tetragonal Mn2 Pt9 W1 [P4/mmm] / r²SCAN / magnetic moment 0.00 μB/atom
Fr2KU2Si4O14 [Cmmm] / r2SCAN+U / magnetic moment 0.00 μB/atom
tetragonal Rh1 Ti3 Zn2 [P4mm] / r²SCAN / magnetic moment 0.00 μB/atom
tetragonal Mn1 Mo1 Nb1 O6 [P4<sub>2</sub>nm] / r2SCAN+U / magnetic moment 0.00 μB/atom
CuNi2Mn3(PO4)6 [P1] / r2SCAN+U / magnetic moment 0.33 μB/atom
monoclinic Rb2 S6 U2 V1 [C2/m] / r2SCAN+rVV10 / magnetic moment 0.64 μB/atom
tetragonal Fe4 Zn5 [I4/mmm] / r²SCAN / magnetic moment 1.17 μB/atom
trigonal Eu1 O6 Pa2 [P-3m1] / r²SCAN / magnetic moment 0.78 μB/atom
ZnCoGeO4 [P4122] / r2SCAN+U / magnetic moment 0.00 μB/atom
Ti6NbCo5 [Immm] / r²SCAN / magnetic moment 0.22 μB/atom
triclinic Ag2 Cs1 O6 Se2 [P-1] / r²SCAN / magnetic moment 0.00 μB/atom
tetragonal Cu2 Ni1 Pt3 [P4/mmm] / r²SCAN / magnetic moment 0.00 μB/atom